Computed values

| formula | case | method | remark | result |
|---|---|---|---|---|
| δ-Ni2Si(100) (axes b < a < c), Ni-terminated, with an atomic N adlayer | surface cell area 1.05 nm² | optB88-vdW//rev-vdW-DF2 | not checked against measurements | average formation energy per adsorbate with respect to N2 gas, 1.0 adsorbates/nm² 0.12 eV; average formation energy per adsorbate with respect to N2 gas, 3.8 adsorbates/nm² 0.24 eV |
| CH3O adsorbed on Ir(211) | surface cell area 1.09 nm² | RPBE//rev-vdW-DF2 | the surface itself rearranges | mean formation energy per adsorbate at 12.8 per nm², referenced to CH4(g), H2O(g) and H2(g) 2.69 eV |
| adsorbate layer of SiF on TaSi2(10-12) with Si termination | surface cell area 1.53 nm² | r2SCAN+rVV10//rev-vdW-DF2 | not checked against measurements; the surface itself rearranges | mean formation energy per adsorbate at 11.8 per nm², referenced to HF(g), SiH4(g) and H2(g) -1.33 eV; mean formation energy per adsorbate at 13.1 per nm², referenced to HF(g), SiH4(g) and H2(g) -1.23 eV |
| an adlayer of NH on W(110) | 1.14 nm² cell | optB88-vdW//rev-vdW-DF2 | - | E_f per adsorbate at 12.3 nm⁻² (average, referenced to NH3(g) and H2(g)) -1.37 eV; E_f per adsorbate at 14.1 nm⁻² (average, referenced to NH3(g) and H2(g)) -1.30 eV |
| layer of SiH adsorbed on the molybdenum/silicon-terminated (110) face of tetragonal-phase MoSi2 | surface cell area 1.25 nm² | optB88-vdW//rev-vdW-DF2 | not checked against measurements | E_f per adsorbate at 0.8 nm⁻² (average, referenced to SiH4(g) and H2(g)) -0.62 eV; E_f per adsorbate at 2.4 nm⁻² (average, referenced to SiH4(g) and H2(g)) -0.49 eV; E_f per adsorbate at 5.6 nm⁻² (average, referenced to SiH4(g) and H2(g)) -0.51 eV; E_f per adsorbate at 8.0 nm⁻² (average, referenced to SiH4(g) and H2(g)) -0.48 eV; E_f per adsorbate at 12.0 nm⁻² (average, referenced to SiH4(g) and H2(g)) -0.41 eV; E_f per adsorbate at 12.8 nm⁻² (average, referenced to SiH4(g) and H2(g)) -0.30 eV |
| pentane-2,4-dionate on the Mo(321) surface | 1.67 nm² cell, acac: acetylacetonate | optB88-vdW//rev-vdW-DF2 | not checked against measurements; a forced packing, past saturation | mean formation energy per adsorbate at 4.2 per nm², referenced to CH4(g), H2O(g) and H2(g) 2.90 eV; mean formation energy per adsorbate at 4.8 per nm², referenced to CH4(g), H2O(g) and H2(g) 3.37 eV; mean formation energy per adsorbate at 5.4 per nm², referenced to CH4(g), H2O(g) and H2(g) 3.97 eV |
| MeC(NMe)2 adsorbate layer on Rh(111) | 1.57 nm² cell, Me-amd: N,N'-dimethylacetamidinate | rev-vdW-DF2 | not checked against measurements; a forced packing, past saturation | mean formation energy per adsorbate at 4.5 per nm², referenced to CH4(g), NH3(g) and H2(g) 4.11 eV |
| CHC-covered Ni/Si-terminated NiSi(010) (b < a < c setting) | surface cell area 1.16 nm² | rev-vdW-DF2 | not checked against measurements | E_f per adsorbate at 0.9 nm⁻² (average, referenced to CH4(g) and H2(g)) 2.82 eV |
| CH3O(ads) on tetragonal WSi2(112), Si termination | surface cell area 1.24 nm² | optB88-vdW//rev-vdW-DF2 | not checked against measurements; the surface itself rearranges | mean formation energy per adsorbate at 5.6 per nm², referenced to CH4(g), H2O(g) and H2(g) -0.38 eV; mean formation energy per adsorbate at 6.4 per nm², referenced to CH4(g), H2O(g) and H2(g) -0.33 eV; mean formation energy per adsorbate at 7.2 per nm², referenced to CH4(g), H2O(g) and H2(g) -0.24 eV; mean formation energy per adsorbate at 8.0 per nm², referenced to CH4(g), H2O(g) and H2(g) -0.19 eV; mean formation energy per adsorbate at 9.6 per nm², referenced to CH4(g), H2O(g) and H2(g) 0.03 eV |
| adlayer of atomic Si on Si/Ti-terminated C54-TiSi2(131) (axes a < b < c) | surface cell area 1.11 nm² | optB88-vdW//rev-vdW-DF2 | not checked against measurements | E_f per adsorbate at 17.2 nm⁻² (average, referenced to SiH4(g) and H2(g)) -0.06 eV |
| adlayer of TaCp on Al-terminated Al3Ta(110) | surface cell area 1.86 nm² | optB88-vdW//rev-vdW-DF2 | not checked against measurements; lies above a mixture of thinner and denser layers in rev-vdW-DF2 | integral formation energy per adsorbate at 1.6 nm⁻², Ta(s)/CH4(g)/H2(g) references 4.72 eV; integral formation energy per adsorbate at 2.2 nm⁻², Ta(s)/CH4(g)/H2(g) references 4.77 eV |
| an adlayer of atomic O on Ru(0001) | 1.02 nm² cell | RPBE//rev-vdW-DF2 | - | average formation energy per adsorbate with respect to O2 gas, 13.8 adsorbates/nm² -1.88 eV; average formation energy per adsorbate with respect to O2 gas, 15.7 adsorbates/nm² -1.74 eV |